First-principles data

| crystal | space group | case | functional | remark | surface energy [J/m^2] |
|---|---|---|---|---|---|
| InGaO2 | R-3m | (10-10) surface, 4.3 Å film | MACE-MPA-0+D3(BJ) (machine-learned potential) | - | 1.05 |
| ScSbTe(100) surface | I4/mmm | 10.3 Å film | r2SCAN+D3(BJ) | - | 0.86 |
| SrCa5Se6(010) surface | C2/m | 6.3 Å film | PBEsol | - | 0.95 |
| Mg2Pd5Al(100) surface | Pbam | 13.5 Å film | optB88-vdW | doubtful: it includes the strain energy of another functional's geometry | 1.70 |
| HfZr4N(110) surface | P-1 | 11.1 Å film | r²SCAN | - | 1.90 |
| LuBiO3(11-20) surface | R3c | 8.8 Å film | HSE06 | - | 1.01 |
| ScCuIn(11-20) surface | P63/mmc | 4.5 Å film | r2SCAN+SOC | doubtful: it includes the strain energy of another functional's geometry | 1.32 |
| SrSbS2I(010) surface | P21/m | 15.7 Å film | PBEsol | - | 0.20 |